Computed values

formula	space group	functional	result
VRhSi	Pnma	r²SCAN	V_zz at the Si nucleus 2.15 ×10²¹ V/m²; EFG asymmetry (Si) 0.06
MgPtAuZn	I-4m2, tetragonal	r²SCAN	CIELAB lightness 81; color coordinate a* 6; b* 4; chroma C* 8
Sc3RuPt2	P-3m1, trigonal	r²SCAN	dip position in the reflection spectrum 480 nm; reflectance at the dip minimum 36 %
Mg6CuIn3	P2_1/m, monoclinic	r²SCAN	occupation n_3d per Cu atom 9.8; occupied Cu 3d band centre relative to E_F -3.36 eV; occupation n_5s per In atom 1.5; occupied In 5s band centre relative to E_F -5.56 eV; occupation n_5p per In atom 3.1; occupied In 5p band centre relative to E_F -2.65 eV